Simulation summary

Cu5Al2Si (Pbam, orthorhombic) | r²SCAN | mean Bader charge (Cu): -0.54 e | mean Bader charge (Al): 1.70 e | mean Bader charge (Si): -0.73 e
Y3CrO6 (R-3) | r2SCAN+U | electrons per atom (filled shells, Y 4d): 1.2 | band centre from the valence band top (filled shells, Y 4d): -3.20 eV | electrons per atom (filled shells, Cr 3d): 4.1 | band centre from the valence band top (filled shells, Cr 3d): -1.98 eV | electrons per atom (filled shells, O 2p): 5.0 | band centre from the valence band top (filled shells, O 2p): -2.70 eV